DFT results

When Si: silicon with 1 As and 3 Si added, in charge state +2, structure 86823c is calculated with PBEsol, the energy relative to the starting structure is 0.24 eV.